OH-terminated anatase TiO2(001) (4.7 terminal OH nm⁻²), Ti atom (in F2HOTi; bonded to 2 F and O, and to 2 O of the surface) of the adsorbed product of the step O-TiF3* + H2O → O-TiF2(OH)* + HF (earlier: TiF4 binds at O-H and loses F as HF), coverage 0.78 per nm² by r2SCAN ΔSCF on r2SCAN+rVV10 geometries (remark: its lab check passed, but had no case like this; the real surface's full reconstruction is left out; its calibration, in a metal, may not carry over; the product may have lower forms; less sure, as electrons probably drifted into a level that the hole pulls down; less sure for a transition metal in a compound) => Ti 2p3/2 core ionization energy (relative to the vacuum level of the surface with no adsorbate, calibrated using one experimental peak) 463.84 eV